First-principles data

a Ti3AuAl2(110) slab (P4/mmm) (film 6.0 angstroms in thickness) was studied in DFT-HSE06, where its calculated Eg equals 0.00 eV.
RuRhCoAl (P3m1) was studied in DFT-HSE06, where its calculated Eg equals 0.00 eV.
HfZrMoS6 (P312) was studied in r²SCAN+D3(BJ), where its calculated Eg equals 0.00 eV.
RuPt4Pd (P4/mmm) was studied in HSE12, where its calculated Eg equals 0.00 eV.
Within DFT-PBEsol, the (001) surface of Ti5NbRu6 (Immm) (13.0 Å film) is found to have a calculated Eg of 0.00 eV.
MgGaAlS3Se (P1) was studied in LAK, where its calculated Eg equals 3.67 eV.
Tl2HgSiTe4 (I-42m) was studied in DFT-HSE06, where its calculated Eg equals 0.69 eV.
Within DFT-HSE06, a Ba2PtAuAl4(010) slab (Amm2) (film 6.4 angstroms in thickness) is found to have a calculated Eg of 0.00 eV.
Within DFT (LDA), a Sc2TiO5(001) slab (Cmcm) (film 15.0 angstroms in thickness) is found to have a calculated Eg of 3.11 eV.
Within optPBE-vdW, the (0001) surface of Au (R-3m) (4.8 Å film) is found to have a calculated Eg of 0.00 eV. In experiments on bulk Au (Fm-3m), the band gap is 0 eV (a metal, no gap).
Within DFT-HSE06, BaMgAl2Si (Imm2) is found to have a calculated Eg of 0.00 eV.
The (100) surface of RuRh2Pt (I4/mmm) (3.8 Å film) was studied in DFT-PBEsol, where its calculated Eg equals 0.00 eV.